DFT results

Mo substituting for Cr in Cr2Hf2C3 [P-1] (1 in 10) was studied in DFT-PBEsol, where its ΔE$_{sub}$ equals 0.2 eV.